[LAK on r2SCAN geometries] amorphous 4:1:1 indium-gallium-zinc oxide, In atom (bonded to 6 O; 3.89 Å from the defect) at interstitial H (charge -1; as a hydroxyl; nearest metals Zn at 2.5 Å, In at 2.8 Å, In at 2.8 Å, Ga at 3.0 Å and Ga at 3.1 Å) (remark: such values missed their lab check, which had only other elements; a learned potential made the glass; it may ionize in a larger cell; metals trap two of the electrons, and in HSE06 such forms are almost never as stable as charge +1): ¹¹⁵In nuclear quadrupole coupling constant (C_Q) = 163 MHz
[optB88-vdW//r2SCAN+rVV10] Co(0001) (clean surface), reaction Hf(NMe2)4 → Hf(NMe2)3* + NMe2* (Hf(NMe2)4 = tetrakis(dimethylamido)hafnium) at a full inhibitor layer of acetic acid (bound by AcOH → C2H3O2* + ½ H2; 6.8 per nm²), 1.47 nm² periodic slab model (remark: not checked against measurements; a structure isn't fully relaxed; from a constrained structure, not a true saddle; the inhibitors move aside, over an unknown barrier): ETS relative to the separated reactants = 2.59 eV, transition-state energy relative to the adsorbed state = 3.40 eV
[ωB97M-V//ωB97X-D3(BJ)] gas-phase dissociation Te(tBu) → Te + tBu (remark: not checked against measurements): bond strength (BDE, 0 K) = 1.98 eV
[ωB97M-V without VV10//ωB97X-D3(BJ)] gaseous NbF2, name: niobium difluoride (remark: not checked against measurements): isotropic static electronic polarizability = 7.82 Å^3
[LDA on r2SCAN+rVV10 geometries] substrate-free HfO₂ film 8 cation layers thick, cut parallel to the (110) plane of the monoclinic P21/c crystal, 38 Å² surface cell, 5 H₂O added to each of the top and bottom faces (remark: not checked against measurements): E_rel w.r.t. monoclinic P21/c bulk and H₂O(g) at 0 K = -443.2 meV per cation
[r2SCAN+rVV10//rev-vdW-DF2] solid Ga(C7H9N)Cl3 (C7H9N has SMILES Cc1cncc(C)c1), molecular crystal, sp. gr. P1̄, Z(primitive) = 2 (remark: the same calculation in rev-vdW-DF2 missed its lab check on differences between like compounds): E_sub (no ZPE or thermal corrections) = 126.9 kJ/mol, latent heat of sublimation at 298 K = 120.0 kJ/mol
[HSE] wurtzite AlN (space group P63mc), As on N's site, in its lowest form at each charge (remark: not checked against measurements): (0/1+) level relative to the valence band maximum = 1.27 eV, pressure coefficient of ε(+1/0) − EV = 8 meV/GPa, pressure coefficient of EC − ε(+1/0) = 36 meV/GPa
[r2SCAN+rVV10] SiH3(NMe2) adsorbed on TiN(111), with a full layer of O in the places of the next N, and H on one O in three, coverage 1.08 × 10¹⁴ cm⁻², molecular state (remark: not checked against measurements; an idealized termination): ΔE_ads (negative means binding) = -0.94 eV
[ωB97M-V//ωB97X-D3(BJ)] the gas-phase dissociative electron attachment e⁻ + SiOI2 → SiI2⁻ + O (remark: not checked against measurements): thermodynamic threshold (T = 0 K) = 3.70 eV
[r²SCAN] In₂O₃ in the amorphous state, O atom (bonded to 3 In; 2.92 Å from the defect) at an O vacancy holding one H (charge -1; as H on metal; the missing O was bonded to 3 In; nearest metals In at 1.8 Å, In at 1.9 Å, In at 2.2 Å, In at 3.5 Å and In at 3.5 Å) (remark: such values missed their lab check; a learned potential made the glass; it may ionize in a larger cell; metals trap two of the electrons, and in HSE06 such forms are almost never as stable as charge +1): ¹⁷O NMR quadrupolar coupling parameter C_Q = 5.26 MHz, asymmetry ηQ of the quadrupole coupling tensor = 0.53
[transition-state theory on r2SCAN+rVV10] single W adatom on W(110) with 25% of the surface-layer atoms replaced by Ni (remark: not checked against measurements; the added element's arrangement is assumed; the prefactor is assumed, and may be tenfold off): surface exchange rate per path for the adatom at 25 °C = 6.5e-16 s⁻¹, surface exchange rate per path for the adatom at 100 °C = 2.3e-10 s⁻¹, surface exchange rate per path for the adatom at 250 °C = 0.00049 s⁻¹, surface exchange rate per path for the adatom at 400 °C = 1.6 s⁻¹
[harmonic transition-state theory on RPBE//rev-vdW-DF2] *MoF₆ + *B → *MoF₅ + *BF on Mo(110) (remark: further bonds break past the saddle): log10 of the site-normalized backward rate constant in s⁻¹ at unit coverages, 300 °C = -10.5